compound & space group & functional & formation enthalpy [eV atom⁻¹] \\
\hline
Al₂As₄Ba₂Mg & C2/m, monoclinic & GGA-PBEsol & -0.8 \\